At the r2SCAN level, Ba8SrGa2 (#12) shows a mean Ba Bader volume of 46.6 Å3, a mean Sr Bader volume of 77.5 Å3 and a mean Ga Bader volume of 56.9 Å3.
According to r2SCAN, Zr3Ni6Si2 (Im-3m) has a mean Zr Bader volume of 15.0 Å3, a mean Ni Bader volume of 12.5 Å3 and a mean Si Bader volume of 15.2 Å3.
At the r2SCAN level, Y3ScC2Se2 (P3m1) shows a mean Y Bader volume of 14.4 Å3, a mean Sc Bader volume of 10.7 Å3, a mean C Bader volume of 21.0 Å3 and a mean Se Bader volume of 29.4 Å3.
At the r2SCAN+rVV10 level, Cs3RbTl2I6 (#12) shows a mean Cs Bader volume of 41.8 Å3, a mean Rb Bader volume of 30.4 Å3, a mean Tl Bader volume of 35.5 Å3 and a mean I Bader volume of 59.5 Å3.
According to r2SCAN+rVV10, Ca3SbP (#12) has a mean Ca Bader volume of 15.3 Å3, a mean Sb Bader volume of 54.7 Å3 and a mean P Bader volume of 39.2 Å3.
According to r2SCAN+rVV10, La2GaSb4 (P-4m2) has a mean La Bader volume of 23.4 Å3, a mean Ga Bader volume of 19.8 Å3 and a mean Sb Bader volume of 34.2 Å3.
According to r2SCAN, YPt2Cu3 (#44) has a mean Y Bader volume of 13.8 Å3, a mean Pt Bader volume of 20.7 Å3 and a mean Cu Bader volume of 13.2 Å3.
According to r2SCAN, CaNi2B (P6222) has a mean Ca Bader volume of 12.1 Å3, a mean Ni Bader volume of 14.6 Å3 and a mean B Bader volume of 11.6 Å3.
At the r2SCAN level, Sr2ScPt4Si3 (P-4m2) shows a mean Sr Bader volume of 17.1 Å3, a mean Sc Bader volume of 11.1 Å3, a mean Pt Bader volume of 25.6 Å3 and a mean Si Bader volume of 14.9 Å3.
According to r2SCAN, Sc3InC2 (#194) has a mean Sc Bader volume of 10.9 Å3, a mean In Bader volume of 34.3 Å3 and a mean C Bader volume of 18.2 Å3.
According to r2SCAN+rVV10, CsNaMoS4 (#11) has a mean Cs Bader volume of 37.6 Å3, a mean Na Bader volume of 9.9 Å3, a mean Mo Bader volume of 14.2 Å3 and a mean S Bader volume of 34.1 Å3.
At the r2SCAN+U level, LaTi4(PO4)6 (P1) shows a mean La Bader volume of 19.7 Å3, a mean Ti Bader volume of 7.1 Å3, a mean P Bader volume of 2.7 Å3 and a mean O Bader volume of 15.5 Å3.
According to r2SCAN, AcPaPt2Ge2 (#164) has a mean Ac Bader volume of 25.0 Å3, a mean Pa Bader volume of 19.8 Å3, a mean Pt Bader volume of 24.9 Å3 and a mean Ge Bader volume of 19.5 Å3.
According to r2SCAN+rVV10, NaY2PaSe6 (#146) has a mean Na Bader volume of 9.7 Å3, a mean Y Bader volume of 15.6 Å3, a mean Pa Bader volume of 20.0 Å3 and a mean Se Bader volume of 37.7 Å3.
According to r2SCAN, Sr3Gd4O9 (#146) has a mean Sr Bader volume of 18.4 Å3, a mean Gd Bader volume of 15.2 Å3 and a mean O Bader volume of 16.9 Å3.
According to r2SCAN, perovskite strontium tantalum oxynitride (#140) has a mean Sr Bader volume of 15.6 Å3, a mean Ta Bader volume of 9.3 Å3, a mean O Bader volume of 12.5 Å3 and a mean N Bader volume of 14.8 Å3.